Simulation summary

crystal; symmetry; theory; remark; ΔEf [eV atom⁻¹]
trigonal Al2BN2Sb; P3m1; HSE06; doubtful: it includes the strain energy of another functional's geometry; -0.49